We ran rVV10 on Ti$_{3}$S$_{2}$O$_{4}$ in C2/m, #12 and found that its E$_{form}$ is -2.51 eV atom⁻¹.

When BeO (bromellite, P63mc) is measured, the highest zone-centre phonon is 1097 cm⁻¹ (Raman). When BeO in P42/mnm is calculated with LDA+U (remark: without LO-TO splitting), the maximum zone-center phonon frequency (no LO-TO splitting) is 989 cm^-1.

We ran DFT (PBEsol) on ordered Sn$_{0.25}$Si$_{0.75}$O$_{2}$ in C2/m, #12 (remark: without LO-TO splitting) and found that its maximum zone-center phonon frequency (no LO-TO splitting) is 869 cm^-1.

When Mn$_{3}$Fe$_{2}$ in P4/mmm, #123 is calculated with MEAM (force field), the elastic modulus C$_{44}$ is 99.79 GPa, the ν (Hill average) is 0.309, the speed of sound (longitudinal, polycrystalline) is 5.605 km s⁻¹, the shear sound speed (polycrystalline) is 2.949 km s⁻¹ and the Θ$_{D}$ (elastic) is 427.6 K.